DFT results

silanol-terminated SiO$_2$ (α-cristobalite, (101) face) with 4.9 single ≡Si–OH sites per nm², Cl atom (in C10H10ClHf; bonded to Hf; accepting 2 H bonds from O) of the adsorbed product of the step O-H* + HfCp2Cl2 → O-Hf(C5H5)2Cl* + HCl, coverage 0.61 × 10¹⁴ cm⁻²
functional: r2SCAN ΔSCF on r2SCAN+rVV10 geometries
remark: its lab check passed, but had no case like this; the product may have lower forms
Cl 2p3/2 core ionization energy (relative to the vacuum level of the surface with no adsorbate, calibrated using one experimental peak): 204.82 eV

zinc-blende GaP (F-43m), interstitial Ta
functional: G₀W₀@r2SCAN + r2SCAN relaxation energies
remark: a lower state may be missing; spin-orbit coupling matters here, and is left out; less sure for a partly filled d or f shell; not converged with the cell's size; not checked against measurements
charge-state transition level (0/-1) referenced to the VBM: 2.03 eV

the gas-phase dissociative electron attachment e⁻ + Fe(CO)4(OH2) → Fe(CO)4⁻ + H2O
functional: r2SCAN-D4//ωB97X-D3(BJ)
remark: not checked against measurements; the double hybrid and the other functionals disagree
thermochemical threshold at 0 K: -2.08 eV

H interstitial in amorphous In-Ga-Zn-O (In:Ga:Zn = 2:2:1), 168-atom supercell, sample 3
functional: HISS + transition-state theory with r2SCAN prefactors
remark: a learned potential made the glass; the activation energy is too high, to judge by measurements
E$_a$ of defect diffusion in charge state +1, 100–400 °C: 1.28 eV
log10 D$_0$ (cm²/s), q = +1, 100–400 °C: -1.9

OH-covered a-InGaZnO$_4$ with 6.9 OH nm⁻², reaction O-H* + O-SiMe2(NMe2)* → (O)2SiMe2* + HNMe2 (later ligand exchange; following O-H* + SiMe2(NMe2)2 → O-SiMe2(NMe2)* + HNMe2; the grafted Si is bonded to one O of the surface), in-plane supercell area 1.16 nm²
functional: ωB97M-V//r2SCAN+rVV10
remark: r2SCAN+rVV10 missed its lab check on barriers; a higher saddle may lie on the way; may be largely strain; one patch of a glass that a learned potential made; the saddle covers only part of the step
forward reaction barrier, E$_a$,fwd: 1.10 eV

gas-phase reaction GaH3(NHMe2) → GaH3 + HNMe2
functional: ωB97M(2)//PBE0-D3(BJ)
remark: this method missed its lab check
DH_298 (bond dissociation enthalpy): 107.6 kJ/mol

an extra Ca atom in hydrogenated amorphous silicon nitride (SiN:H) with 20% H, Fermi level at mid-gap
functional: r2SCAN+rVV10 on r2SCAN geometries
remark: not checked against measurements; the glass is a bond-switching model; no lower charge was tried; the guest binds to a flaw of the glass in some cells
q of the most stable charge state: 0.00 e

α-tellurium dioxide (#92), Nb-for-Te substitution
functional: HSE
remark: less sure for a partly filled d or f shell; the host's gap may be too narrow; this method missed its lab check
charge-state transition level (+1/-1) referenced to the VBM: 2.60 eV
charge-state transition level (+1/-1) under the CBM: 1.61 eV

InMe3 adsorbed on Si(111), with one CH3 on each top Si atom, non-dissociative adsorption, θ = 0.87 nm⁻²
functional: HSE06-D3//r2SCAN+rVV10
remark: not checked against measurements
adsorption energy E$_{ads}$ (negative = exothermic): -0.52 eV

unmodified tantalum (110), ordered monolayer of the carboxylic acid C13H26O2 (R-COOH → RCOO* + ½ H2, R = dodecyl), Γ = 5.21 molecules nm⁻², 2/cell
functional: optB88-vdW on rev-vdW-DF2 geometries
remark: this kind of calculation missed its lab check; such changes were mostly too negative; noisy by about 0.05 eV; a carboxylate has bent over, and binds through its carbon too
work function shift ΔΦ on coating: -1.72 eV

tetragonal (P42/nmc) Hf0.5Zr0.5O2 with La on 6.25% of the cation sites and compensating vacancies on 1.56% of the O sites, clamped to the polar phase's (111) plane at -3% biaxial strain, in its own lowest orientation, one quasi-random Hf15Zr15La2O63 cell
functional: r2SCAN+rVV10
remark: not checked against measurements; the tetragonal cell is distorted, and is tetragonal only on average
average high-frequency dielectric constant ε$_∞$: 4.72

AlMe3 adsorbed on amorphous Al2O3 with 7.2 F per nm², non-dissociative adsorption, θ = 0.90 nm⁻²
functional: HSE06-D3//r2SCAN+rVV10
remark: not checked against measurements; partly dissociated, with a bond stretched by over 18%; one small patch, and a learned potential made the glass; counts from the monomer, though the vapour can be largely dimers; the surface is metastable, as it has a lower form; at best metastable, as a reacted form is lower in r2SCAN+rVV10; a bond of the surface opens
adsorption energy E$_{ads}$ (negative = exothermic): -1.47 eV

baddeleyite-type hafnium dioxide, C-Lu pair (C$_{O}$–Lu$_{Hf}$), charge 0, at a 3-fold site of O, C1 symmetry, atom: the defect's C, with 1 O and 2 Hf as neighbours
functional: r²SCAN
Einstein wavenumber ν̃_E in the stiffest direction with the remaining atoms held fixed: 799 cm-1
second-highest vibrational wavenumber from the single-atom partial Hessian (all other atoms frozen): 555 cm-1
single-atom vibrational frequency in the softest direction with all other atoms frozen: 371 cm-1

a single Cu adatom on Mo(110) with Au in a quarter of its top layer
functional: transition-state theory on PBEsol with r2SCAN+rVV10's prefactor
remark: not checked against measurements; the added element's arrangement is assumed
single-path hopping rate in the most favourable direction at 25 °C: 360 s⁻¹
single-path hopping rate in the most favourable direction at 100 °C: 33000 s⁻¹
single-path hopping rate in the most favourable direction at 250 °C: 5.8e+06 s⁻¹
single-path hopping rate in the most favourable direction at 400 °C: 1e+08 s⁻¹

amorphous HfO2 on monolayer MoS2, Hf atom (bonded to 5 O at 1.99 to 2.13 Å; 2.1 Å into the amorphous HfO2 from the interface) in a stack
functional: PBEsol ΔSCF on HSE06+D3(BJ) geometries
remark: atoms' shifts narrowly missed their lab check; one small model of the interface; the frozen core made Hf's shifts 21% too large in test molecules
Hf 4f binding energy shift relative to the average inside the amorphous HfO$_2$: -0.34 eV
initial-state (IS) term of the Hf 4f core-level shift (CLS) with the mean line inside the amorphous HfO$_2$ taken as zero: -0.37 eV
final-state part of the Hf 4f CLS (vs. a-HfO$_2$ interior mean): 0.03 eV

CH$_3$CH* → CH$_3$* + CH* on Cu(111)
functional: harmonic transition-state theory on rev-vdW-DF2
remark: this method missed its lab check on barriers
base-10 logarithm of the forward reaction rate constant in s⁻¹ at 200 °C: -1.1
base-10 logarithm of the forward reaction rate constant in s⁻¹ at 300 °C: 1.3
base-10 logarithm of the forward reaction rate constant in s⁻¹ at 400 °C: 3.0
log10(k$_{rev}$/s⁻¹) at 300 °C, per site at unit coverages: 7.7